Computed values

Crystal  Symmetry  Case  Method  Vacancy formation energy for the most electropositive element with RPA correction [eV]
A15 Nb3Ge  Pm-3n  neutral Nb vacancy  r2SCAN with the RPA's correction  1.92